Relaxed structures from a DFT study of these cases:
- solid Ir(C12H15Si)(cod) (C12H15Si has SMILES C[Si](C)(C)[c-]1ccc2ccccc21); molecular crystal, hypothetical packing copied from the Co analogue
- gaseous Ir(C12H15Si)(cod) (C12H15Si has SMILES C[Si](C)(C)[c-]1ccc2ccccc21); hypothetical packing copied from the Co analogue

They can include metastable forms, forms that only their symmetry keeps from distorting, and reference structures, such as a clean host or a free molecule. Many lattices were held, and may come from another functional.

The crystal (IrSiC20H27), relaxed in rev-vdW-DF2 with the lattice free:
{"group": "Pbca", "cell": {"a": 6.538, "b": 17.356, "c": 31.09}, "sites": [["C", "8c", 0.0006, 0.0945, 0.3239], ["C", "8c", 0.0242, 0.6901, 0.0104], ["C", "8c", 0.0282, 0.6018, 0.0069], ["C", "8c", 0.0399, 0.5639, 0.0511], ["C", "8c", 0.0582, 0.1749, 0.3223], ["C", "8c", 0.0692, 0.2175, 0.4477], ["C", "8c", 0.0986, 0.72, 0.1552], ["C", "8c", 0.1019, 0.6338, 0.4559], ["C", "8c", 0.1246, 0.1241, 0.8604], ["C", "8c", 0.1293, 0.0377, 0.3058], ["C", "8c", 0.1355, 0.6392, 0.2835], ["C", "8c", 0.1392, 0.0393, 0.4258], ["C", "8c", 0.1428, 0.5505, 0.4413], ["C", "8c", 0.1831, 0.1469, 0.6102], ["C", "8c", 0.1911, 0.5894, 0.1527], ["C", "8c", 0.1922, 0.5606, 0.2855], ["C", "8c", 0.2157, 0.6382, 0.707], ["C", "8c", 0.2376, 0.6906, 0.4314], ["C", "8c", 0.2414, 0.1661, 0.1433], ["C", "8c", 0.2437, 0.1959, 0.3019], ["H", "8c", 0.0073, 0.155, 0.2325], ["H", "8c", 0.0257, 0.2233, 0.9392], ["H", "8c", 0.0323, 0.1726, 0.6167], ["H", "8c", 0.0404, 0.537, 0.4141], ["H", "8c", 0.0553, 0.2159, 0.5176], ["H", "8c", 0.0603, 0.1482, 0.0499], ["H", "8c", 0.0865, 0.5231, 0.8075], ["H", "8c", 0.0921, 0.5176, 0.2708], ["H", "8c", 0.0928, 0.181, 0.1299], ["H", "8c", 0.1037, 0.5086, 0.4671], ["H", "8c", 0.1044, 0.061, 0.86], ["H", "8c", 0.1061, 0.6547, 0.7324], ["H", "8c", 0.1074, 0.0804, 0.5105], ["H", "8c", 0.1199, 0.5108, 0.9046], ["H", "8c", 0.1263, 0.6401, 0.4909], ["H", "8c", 0.1357, 0.1646, 0.7152], ["H", "8c", 0.154, 0.7316, 0.411], ["H", "8c", 0.161, 0.584, 0.9874], ["H", "8c", 0.1618, 0.0838, 0.6086], ["H", "8c", 0.18, 0.5305, 0.0568], ["H", "8c", 0.1804, 0.1403, 0.8926], ["H", "8c", 0.1821, 0.7121, 0.009], ["H", "8c", 0.2096, 0.7436, 0.8003], ["H", "8c", 0.2199, 0.037, 0.1478], ["H", "8c", 0.2326, 0.1666, 0.5782], ["H", "8c", 0.2333, 0.575, 0.7081], ["H", "8c", 0.2456, 0.1377, 0.837], ["Ir", "8c", 0.016, 0.1395, 0.3963], ["Si", "8c", 0.1245, 0.6727, 0.6527]]}

A free molecule (20 C, 27 H, 1 Ir and 1 Si atoms), relaxed in rev-vdW-DF2:
49
pbc="F F F"
H -0.826 2.912 4.204
H 1.477 3.092 3.303
H -2.279 0.982 3.615
H 2.395 1.366 1.785
H -1.685 2.127 -2.939
H -0.865 3.341 -1.968
H -1.15 -1.67 -3.037
H -1.154 -0.18 -3.99
H -2.285 3.104 -0.127
H -3.439 2.733 -1.415
H -3.143 0.616 -2.929
H -3.41 -1.12 -2.831
H 3.81 -1.312 2.315
H 4.595 -2.442 1.185
H 3.186 -2.967 2.141
H 1.717 -3.841 -0.418
H 3.052 -3.295 -1.454
H 1.4 -2.694 -1.74
H 2.648 0.315 -1.477
H 4.208 -0.495 -1.209
H 3.607 0.682 -0.027
H 0.689 1.74 -1.22
H 0.712 -0.503 -2.123
H -3.275 1.094 0.693
H -3.418 -1.004 -0.486
H -2.314 -1.576 2.123
H -0.417 -2.879 0.701
C -0.449 2.127 3.544
C 0.864 2.23 3.03
C -1.262 1.054 3.222
C 1.383 1.265 2.183
C -1.333 2.345 -1.917
C -1.31 -0.58 -2.968
C -2.51 2.377 -0.926
C -2.747 -0.312 -2.485
C 3.622 -2.119 1.59
C 2.123 -2.971 -0.957
C 3.298 -0.126 -0.708
C -0.284 1.316 -1.497
C -0.27 -0.028 -2.012
C -2.729 1.032 -0.258
C -2.817 -0.22 -0.962
C -1.331 -1.185 1.863
C -0.319 -1.878 1.118
C -0.746 0.035 2.39
C 0.593 0.139 1.856
C 0.845 -1.022 0.997
Si 2.468 -1.542 0.217
Ir -0.928 -0.062 0.003
